DFT results

GGA-PBEsol gives ZnAu2Sb2 [I4/mmm, tetragonal] a DOS near EF (about ±0.2 eV) of 0.513 states/eV per atom.
r²SCAN gives In3GaTe2Se2 [C2] (-1.6% uniaxial strain along [001]) a lattice parameter a of 10.83 Å, a cell parameter along the b axis of 8.620 Å, a c-axis length of 6.623 Å, a density ρ of 5.626 g/cm^3, a ⟨dNN⟩ of 2.705 Å and a distance from indium to the closest atom in its first coordination shell of 2.610 Å.
PET-OMAD-S (machine-learned potential) predicts that HfTiSi2 [P21/m] has a V/N of 16 A^3/atom.
EAM (force field) gives CoNi3 [I4/mmm] (+3% uniaxial strain along [001]) a V/N of 11 A^3/atom.
SCAN predicts that CdPbAs2 [P-4m2, tetragonal] (at 8 GPa) has a theoretical energy band gap of 0.0 eV.
GGA-PBEsol predicts that Mg4ReN4 [P-43m, cubic] (-3% biaxial strain in the (001) plane) has a magnetic moment of 0.2 μB per atom.
GGA-PBE predicts that CrTaS4 [Cmmm, orthorhombic] (+0.75% uniaxial strain along [010]) has a magnetic moment of 0.4 μB per atom.
MACE-MPA-0 (machine-learned potential) gives CdSc2O4 [R3m, rhombohedral] a heat of formation of -2.9 eV per atom.
HSE06@PBE gives ordered In0.5Al0.5P0.5As0.5 [Pmm2, orthorhombic] a theoretical direct band gap of 1.820 eV.
r²SCAN predicts that ordered Sc0.75Al0.25N [Pmmm, orthorhombic] (+0.75% biaxial strain in the (100) plane) has a longest N–neighbour distance in the first coordination sphere of 2.280 Å and a strain perpendicular to the (100) plane of -0.305 %.
PBE0 gives Ag4TeO5 [P-1] (on the lattice of Na4TeO5) (remark: doubtful: the result may have an error that comes from the set-up or the analysis) a theoretical energy band gap of 0.0 eV.
GGA-PBE predicts that LaScAl2O6 [R32] has a reciprocal of the direction-averaged inverse hole effective mass of 1.022 mₑ.
GGA-PBE predicts that In2GaSb3 [I-4m2, tetragonal] (+3% biaxial strain in the (001) plane) has a lattice parameter a of 4.734 Å, a c-axis length of 18.90 Å, a density ρ of 5.212 g/cm^3, a ⟨dNN⟩ of 2.825 Å, a distance from indium to the closest atom in its first coordination shell of 2.879 Å and a longest In–neighbour distance in the first coordination sphere of 2.882 Å.
r²SCAN+rVV10 predicts that B2 MnPt (remark: not the ground state; doubtful) has a DOS near EF (about ±0.2 eV) of 0.554 states/eV per atom, an average Fermi velocity of 4.823 10⁵ m/s and a spin polarization near the Fermi level of -47.08 %.
PET-OMat-S (machine-learned potential) predicts that Fe2Co3Ag3 [P4mm, tetragonal] (+0.75% uniaxial strain along [001]) has a V/N of 14 A^3/atom.
GFN1-xTB (tight binding) gives GaAl4P5 [I-4m2] a V/N of 22 A^3/atom.